First-principles data

Compound & System & Functional & Remark & Result \\
\hline
CHOH adsorbed on Ir(211) precovered with 1.6 (Cp) per nm² & 1.82 nm² cell & rev-vdW-DF2 & - & total net Bader charge summed over the adsorbate atoms -0.17 e; work function shift upon adsorption 0.04 eV; top harmonic vibrational frequency of the adsorbed species 3289 1/cm \\
In2O3 in the amorphous phase & In atom (neighbours O at 2.05, 2.11, 2.16 and 2.19 Å; H at 1.88 Å; nearest metal In at 3.25 Å; 1.88 Å from the defect) at interstitial H (charge -1; as H on metal; nearest metals In at 1.9 Å, In at 2.7 Å, In at 2.9 Å, In at 3.1 Å and In at 3.2 Å) & r2SCAN ΔSCF & not checked against measurements; a learned potential made the glass; usually not the lowest form at this charge; without the cell's charged background, about 0.2 eV higher per unit of positive charge & XPS chemical shift ΔEb of the In 3d level relative to its mean in the defect-free film -0.43 eV \\